V_As near the Al2O3/As-terminated GaAs(001) interface, 0.7 Å into the GaAs from interface 1, the upper As-terminated (001) face of GaAs against Al2O3, at a site bonded to 2 Al + 2 Ga, Fermi level at the VBM of GaAs, against grey As; r2SCAN (remark: one site in one model; the defect moves or rebonds away from this site; includes a wider rearrangement of the stack; not checked against measurements); formation energy (charge +1) 3.13 eV; formation energy (charge 0) 2.91 eV